First-principles data

Task: estimate the rev-vdW-DF2 result for Si in place of one Ir atom 3.8 Å below the Ir(100) surface (remark: this method missed its lab check on pure metals; the real surface reconstructs, unlike this one).
Answer: Si-for-Ir substitution energy vs. solid silicon and iridium -0.13 eV

Q: What does rev-vdW-DF2 give for Al in place of one Ti atom 4.2 Å below the Si-terminated C49-TiSi2(021) surface (axes a < c < b) (remark: this method missed its lab check on pure metals; the real surface would probably be partly covered by its own adatoms)?
A: The Al-for-Ti substitution energy vs. solid aluminum and titanium is 3.48 eV.

Task: estimate the BEEF-vdW on rescaled rev-vdW-DF2 geometries result for substitutional S at the Si site 2.1 Å below the Ru/Si-terminated CsCl-type RuSi(110) surface (remark: the same calculation in rev-vdW-DF2 missed its lab check on pure metals).
Answer: E_sub (S from H2S(g) − H2(g), Si to Si(s)) 2.03 eV and segregation energy E_seg with respect to the same type of site at a depth of 4.2 Å (negative if this site is favoured) -0.21 eV

Q: What does BEEF-vdW on rescaled rev-vdW-DF2 geometries give for Zn substituting for one Mo atom at a depth of 1.1 Å in Si-terminated tetragonal MoSi2(112) (Zn displaced from the lattice site after relaxation) (remark: the same calculation in rev-vdW-DF2 missed its lab check on pure metals; metastable, as a structure with a displaced host atom lies lower)?
A: The Zn-for-Mo substitution energy vs. solid zinc and molybdenum is 2.78 eV and the segregation energy E_seg with respect to the same type of site at a depth of 5.0 Å (negative if this site is favoured) is -0.69 eV.

Q: What does RPBE on rescaled rev-vdW-DF2 geometries give for a single Si antisite atom on the Ir sublattice, 0.6 Å beneath the Si-terminated (011) surface of IrSi (b < a < c setting, Si relaxes off-site) (remark: the same calculation in rev-vdW-DF2 missed its lab check on pure metals; metastable, as the impurity lies lower away from the site)?
A: The Si-for-Ir substitution energy vs. solid silicon and iridium is 0.87 eV.

Task: estimate the r2SCAN+rVV10 on rescaled rev-vdW-DF2 geometries result for Mo in place of one Si atom 6.1 Å below the Si-terminated CoSi2(111) surface (remark: the same calculation in rev-vdW-DF2 missed its lab check on pure metals; the thin clean slab is slightly more stable with its upper planes slid).
Answer: Mo-for-Si substitution energy vs. solid molybdenum and silicon 0.65 eV

Q: What does BEEF-vdW on rescaled rev-vdW-DF2 geometries give for a single O-for-Ru substitution 4.3 Å under the terminating Al plane of RuAl(100) (O displaced from the lattice site after relaxation) (remark: the same calculation in rev-vdW-DF2 missed its lab check on pure metals)?
A: The E_sub (O from H2O(g) − H2(g), Ru to Ru(s)) is 2.39 eV.

Task: estimate the RPBE on rescaled rev-vdW-DF2 geometries result for a single aluminum solute atom on a substitutional site 4.6 Å below the (111) surface of platinum (remark: the same calculation in rev-vdW-DF2 missed its lab check on pure metals).
Answer: Al-for-Pt substitution energy vs. solid aluminum and platinum -2.85 eV

Task: estimate the RPBE on rescaled rev-vdW-DF2 geometries result for the Ir_Cu defect 1.0 Å beneath the Al-terminated (001) surface of θ-CuAl2 (remark: the same calculation in rev-vdW-DF2 missed its lab check on pure metals).
Answer: Ir-for-Cu substitution energy vs. solid iridium and copper -1.93 eV and segregation energy E_seg with respect to the same type of site at a depth of 3.5 Å (negative if this site is favoured) -0.15 eV

Task: estimate the RPBE on rescaled rev-vdW-DF2 geometries result for one Mg solute atom at a substitutional site 1.9 Å under the FM Co(0001) surface (remark: the same calculation in rev-vdW-DF2 missed its lab check on pure metals).
Answer: substitution energy of Mg for Co relative to solid Mg and ferromagnetic bulk Co 0.80 eV and segregation energy E_seg with respect to the same type of site at a depth of 4.0 Å (negative if this site is favoured) 0.06 eV

Task: estimate the rev-vdW-DF2 result for a substitutional Ag atom in the top layer of Rh(111) (remark: this method missed its lab check on pure metals).
Answer: Ag-for-Rh substitution energy vs. solid silver and rhodium 0.04 eV and segregation energy E_seg with respect to the same type of site at a depth of 4.3 Å (negative if this site is favoured) -1.15 eV

Task: estimate the rev-vdW-DF2 result for Mo substituting for one Co atom at a depth of 2.1 Å in Al/Co-terminated CoAl(110) (remark: this method missed its lab check on pure metals).
Answer: substitution energy of Mo for Co relative to solid Mo and ferromagnetic bulk Co 1.69 eV and segregation energy E_seg with respect to the same type of site at a depth of 4.1 Å (negative if this site is favoured) -0.71 eV